Simulation summary

Sr2P6O17 (space group P21), (001) surface, ending in O over PO3 (out of PO4), half a plane of P, O (out of PO4) and Sr by r²SCAN -> outer atoms move out from slab middle (O) 0.16 Å
CoSbS (space group Pbca), N on S's site, in the growth that favours it most by r2SCAN with HSE06 band edges -> formation energy with Fermi level in mid gap 3.55 eV
4H-SiC (space group P63mc), B on C's site next to interstitial C by r²SCAN (remark: B_C–C_i(+1) has rearranged away from the named sites) -> binding energy (positive if they attract) (B_C(-1) + C_i(+2) → B_C–C_i(+1)) 3.30 eV
3R-WSe$_{2}$, $\mathrm{H_{i}}$, in the growth that favours it most by r2SCAN+rVV10 with HSE06 band edges -> formation energy with Fermi level at valence band top (charge +1) 0.91 eV, formation energy with Fermi level at valence band top (charge 0) 2.02 eV, formation energy with Fermi level at valence band top (charge -1) 3.70 eV